Calculated properties

Compound	Symmetry	System	Theory	Bi³⁺ Stokes shift [eV]
orthorhombic Cs2HfO3	Cmcm, #63	ion: Bi3+	r2SCAN with spin-orbit coupling, ΔSCF	1.19